Computed values

AuAs3O6 (P2/m) was studied in SevenNet-l3i5+D3(BJ) (machine-learned potential) (remark: doubtful: it relaxed to a cell whose proportions differ from the given one's by over 8%), where its wavenumber of the lowest-lying optical phonon at the Brillouin zone centre (negative if imaginary) equals -161.4 1/cm.

Within PBEsol+DMFT, La2Co2Ge (R-3m) is found to have a long-time d-shell moment in the paramagnet (maximum over sites) of 0.146 Bohr magnetons, a largest instantaneous d-shell moment m_inst of 1.407 Bohr magnetons and a m*/m_band of 1.160.